Calculated properties

Calculations on NiPt5Zn6 (P2/m, monoclinic) with r2SCAN yield a volume-specific absorption cross-section σ_abs/V of a small sphere in H₂O (400–700 nm) of 19 μm²/μm³ and a volume-specific absorption cross-section σ_abs/V of a small sphere in H₂O (700–1350 nm) of 5.7 μm²/μm³.

With r2SCAN, we obtain for YSc2Mg5 (I4/mmm, tetragonal) a volume-specific absorption cross-section σ_abs/V of a small sphere in H₂O (400–700 nm) of 21 μm²/μm³ and a volume-specific absorption cross-section σ_abs/V of a small sphere in H₂O (700–1350 nm) of 6.4 μm²/μm³.

With r2SCAN, we obtain for Mg2Pd3Cu3 (Pmmm, orthorhombic) a volume-specific absorption cross-section σ_abs/V of a small sphere in H₂O (400–700 nm) of 20 μm²/μm³ and a volume-specific absorption cross-section σ_abs/V of a small sphere in H₂O (700–1350 nm) of 4.3 μm²/μm³.

With r2SCAN, we obtain for La4NiGa (C2/c) a volume-specific absorption cross-section σ_abs/V of a small sphere in H₂O (400–700 nm) of 18 μm²/μm³ and a volume-specific absorption cross-section σ_abs/V of a small sphere in H₂O (700–1350 nm) of 4.1 μm²/μm³.

With r2SCAN, we obtain for RhCuGa2 (Cmme, orthorhombic) a volume-specific absorption cross-section σ_abs/V of a small sphere in H₂O (400–700 nm) of 10 μm²/μm³ and a volume-specific absorption cross-section σ_abs/V of a small sphere in H₂O (700–1350 nm) of 2.7 μm²/μm³.

Calculations on MnP-type ZrTe with r2SCAN yield a volume-specific absorption cross-section σ_abs/V of a small sphere in H₂O (400–700 nm) of 14 μm²/μm³ and a volume-specific absorption cross-section σ_abs/V of a small sphere in H₂O (700–1350 nm) of 5.8 μm²/μm³.

Calculations on MgNiIn2 (Cmcm) with r2SCAN yield a volume-specific absorption cross-section σ_abs/V of a small sphere in H₂O (400–700 nm) of 12 μm²/μm³ and a volume-specific absorption cross-section σ_abs/V of a small sphere in H₂O (700–1350 nm) of 5.5 μm²/μm³.

With r2SCAN, we obtain for Ba3Ag2Ga4 (C2/m, monoclinic) a volume-specific absorption cross-section σ_abs/V of a small sphere in H₂O (400–700 nm) of 27 μm²/μm³ and a volume-specific absorption cross-section σ_abs/V of a small sphere in H₂O (700–1350 nm) of 6.5 μm²/μm³.